DFT results

tetragonal Cd2SeTe(100) slab [P4/nmm], film thickness 4.2 Å; HSE06; computed Eg (direct): 1.360 eV
monoclinic AlGa4P3Sb2(010) slab [Cm], film thickness 8.1 Å; HSEsol+SOC; computed Eg (direct): 1.690 eV
cubic RuSeTe [P213]; r²SCAN; computed Eg (direct): 0.811 eV
tetragonal BInN2(110) slab [I-42d], film thickness 6.3 Å; PBEsol; computed Eg (direct): 0.999 eV
tetragonal F4SrZn(001) slab [I41/a], film thickness 5.8 Å; r²SCAN; computed Eg (direct): 5.782 eV
monoclinic AlAs2In2Sb(010) slab [Cm], film thickness 10.8 Å; HSE12; computed Eg (direct): 1.849 eV
In2Ga2S3Se3 [C2], (100) surface, 9.5 Å film; HSE06; computed Eg (direct): 1.523 eV
Mg2BrI3 [Pm], sheet, 2 layers; rVV10; computed Eg (direct): 3.365 eV